HISS predicts that Mn on Ti's site in rutile TiO2 [P42/mnm] (net spin 4 μB at charge +1 and 3 μB at charge 0) (remark: the same atoms are lower as another defect; depends on the cell's size; such values missed their lab check) has a vertical emission energy for radiative electron capture at charge state +1 of 2.00 eV.